Calculated properties

Mg2CdZnSe4 (Cm), (010) surface, 8.3 Å film by r2SCAN+D3(BJ) (remark: doubtful: it includes the strain energy of another functional's geometry) → surface energy γ 0.5 J/m²